Simulation summary

At the PET-OMAD-S (machine-learned potential) level, orthorhombic NiGe in Pnma (under uniaxial strain of -1% in the [001] direction) shows an elastic strain energy of 0.440 meV atom⁻¹ and an axial stress under uniaxial loading (tensile positive) of -1.071 GPa.

At the GFN1-xTB (tight binding) level, rock-salt InN (under uniaxial strain of +1.5% in the [110] direction) shows an elastic strain energy of 1.611 meV atom⁻¹ and an axial stress under uniaxial loading (tensile positive) of 2.222 GPa.